First-principles data

Within r2SCAN on r2SCAN+rVV10 geometries, a freestanding Hf₀.₅Zr₀.₅O₂ membrane with (101) faces and 6 cation layers, derived from the tetragonal P42/nmc polymorph (indexed on a 3.6 × 3.6 × 5.2 Å cell, Hf and Zr in alternate planes, bare, doped with 1 Y for Hf and 1 interstitial H per 45 Å² cell, dopants in the outermost cation layer) (remark: the same calculation in r2SCAN+rVV10 missed its lab check; the doped film is only metastable with the dopants in the middle) is found to have a dopant segregation energy E_seg referenced to the film's middle layers (negative when segregation is favoured) of -2.196 eV per Y.